## S6Se4Sn4V [#156]
r2SCAN+D3(BJ) results
average DOS within approximately ±0.4 eV of the Fermi level: 0.198 states/eV per atom
spin polarization near the Fermi level: 68.14 %
maximum spin magnetic moment on a single atom: 1.464 Bohr magnetons